Simulation summary

1. AgAu₂In₂ in Pmmn: DFT-r2SCAN N(EF) 0.30 per eV per atom
2. NaPbVCl6 in P312: r²SCAN+U+rVV10 atomic volume 26 Å3/atom
3. LiHf(CO₃)(PO₄) in Pmn2₁: r²SCAN shifted to the HSE06 gap refractive index n (λ → ∞) 1.51, electronic part of the relative permittivity (εel) 2.28, n(589 nm) 1.52, long-wavelength birefringence 0.046, Δn at 589 nm 0.048, Abbe number 57
4. YPd₄Au₅ in C2/m: DFT-r2SCAN atomic volume 17 Å3/atom